Q: What does r2SCAN on r2SCAN+rVV10 geometries give for an O atom (in a molecule with no bond to the surface; bonded to H and C; accepting an H bond from O, donating an H bond to O) of intact adsorbed hexafluoroacetylacetone (enol) on OH-terminated α-cristobalite SiO₂(101) bearing 4.9 single Si–OH groups per square nanometer (coverage 0.61 per nm²)?
A: The ground-state partial charge on O from Bader analysis is -1.24 e, the final-state Bader charge of O, including the core-hole charge is -0.94 e and the change in adsorbate Bader electron population from the ground state to the core-hole state (overestimates electron transfer) is 0.07.